Calculated properties

Crystal  Symmetry  System  Method  Remark  Result
PdPtB  P2/m  2 + 2 superlattice  MACE-MPA-0 (machine-learned potential)  doubtful: it relaxed to a cell whose proportions differ from the given one's by over 8%  E<sub>f</sub> -0.27 eV atom⁻¹
Mg<sub>2</sub>Cd<sub>2</sub>Hg<sub>2</sub>S<sub>4</sub>TeSe  Cm  1 + 1 superlattice  PBEsol  -  directional harmonic mean hole mass ⟨1/m<sub>h</sub>*⟩⁻¹ 0.233 mₑ